Calculated properties

Crystal & Symmetry & System & Theory & Remark & Result & lab value \\
\hline
Cd1 Mg3 O4 & Pm-3m & - & DFT (PBE) & - & energy of mixing from MgO and CdO in the Fm-3m structure 123.1 meV/atom & - \\
Mo3 W1(0 1 0) surface & Cmmm & 8.9 Å slab & DFT (PBEsol) & - & surface energy 3.19 J/m2 & - \\
Al1 O4 P1 & I-4 & germanium on the aluminum site, substituted fraction x = 1/5 & r2SCANh & - & theoretical widest gap near the Fermi level 3.679 eV; theoretical gap between filled and empty levels 1.625 eV; net spin moment of the cell 1 μB; largest spin moment on one atom 0.189 μB & undoped Al1 O4 P1 (phase not stated): optical gap 8.1 eV \\
Al3 Co1 Ni2(0 1 0) surface & P2$_1$/m & 8.0 Å slab & PET-OMat-S (machine-learned potential) & - & surface energy 1.66 J/m2 & - \\
Ga2 Se1 Te1 & P6$_3$mc & - & r2SCAN+D3(BJ) & - & lattice constant a 3.921 Å; lattice constant c 32.93 Å; density 5.241 g/cm³; mean distance to the nearest neighbour 2.496 Å; mean spacing of the layers 8.232 Å & - \\
Li4 O1 S1 & P4/mmm & - & PBE+D3(BJ) & - & volume 11.2 Å³/atom & - \\
Ir5 Ru1(1 0 0) surface & C2/m & 4.4 Å slab & DFT (r2SCAN) & doubtful: it includes the strain energy of another functional's geometry & surface energy 2.52 J/m2 & - \\
B1 ZrN(1 1 0) surface & - & 9.8 Å slab & DFT (PBE) & - & density of states within about 0.2 eV of the Fermi level 0.370 states/eV per atom & - \\
WSeTe & - & Sb substituting for W in a sheet, 1 in 12 & DFT (PBEsol) & - & largest spin moment on one atom 0.076 μB & - \\
Bi2Sb2SeTe5 & Cm & - & DFT (PBEsol) & without LO-TO splitting & highest zone-center phonon frequency 161 cm-1 & - \\
Ba1 In4 O10 Sr3 & P1 & - & SevenNet-0 (machine-learned potential) & - & formation energy -2.13 eV/atom & - \\
O4 Si1 Sn1(1 0 0) surface & I-4 & 10.5 Å slab & PBE+D3(BJ) & - & theoretical band gap 2.57 eV & - \\
Ga2 In2 S3 Se1 & P3m1 & neutral indium monovacancy (next to 1 Ga and 3 Se), cell size N$_{atoms}$ = 32 & r2SCAN+D3(BJ) & doubtful: the moment doesn't fit the electron count, so bands are partly filled on this k-mesh & net spin moment of the cell 0.765 μB; largest spin moment on one atom 0.168 μB & - \\
Al1 As2 Ga1 & P4/mmm & - & DFT (PBE) & - & density of states within about 0.4 eV of the Fermi level 0.462 states/eV per atom; energy of mixing from AlAs and GaAs in the Fm-3m structure 5.452 meV/atom & - \\
C1 N2 Ta6 & P312 & neutral nitrogen monovacancy (site 2 of 2), relative to the pure elements, supercell of 27 atoms & DFT-LDA & - & formation energy 4.48 eV & - \\
As7 In8 P1 & R3 & neutral arsenic on the indium site (site 1 of 4), relative to the pure elements, supercell of 32 atoms & DFT (PBE) & - & formation energy 0.95 eV & - \\